Simulation summary

| Formula | System | Functional | Remark | Ground-state QTAIM charge of Hf [e] | Bader atomic charge q(Hf) in the core-hole final state, hole charge counted [e] |
|---|---|---|---|---|---|
| clean m-HfO2(-111) | surface Hf atom (bonded to 5 O, and to F of the adsorbate; 1.4 Å below the adsorbate-free surface's top heavy atom) beside reacted XeF2 (split into Xe (on Hf) and 2 × F (on Hf)), adsorbed at a surface density of 0.76 × 10¹⁴ per cm² | r2SCAN on r2SCAN+rVV10 geometries | other products may be lower | 2.66 | 2.82 |